- Cd2SnSiAs4 (I-42m), +2.4% [100] uniaxial strain: vdW-DF-cx calculated energy gap 0.0 eV
- GeSi6C (P3m1), (0001) in-plane biaxial strain of +1.5%: DFT-r2SCAN calculated energy gap 0.0 eV
- Li2LaBiTe4 (P2/m): AM05 calculated energy gap 1.1 eV
- B2 YAu (Pm-3m): DFT-PBEsol calculated energy gap 0.0 eV
- W2RuN (P-6m2): DFT-HSE06 calculated energy gap 0.0 eV
- VCu3 (Pm-3m): rVV10 calculated energy gap 0.0 eV
- SrNiGa3 (I4mm): WC calculated energy gap 0.0 eV
- SrMg2PtCd (I4mm): DFT-HSE06 calculated energy gap 0.0 eV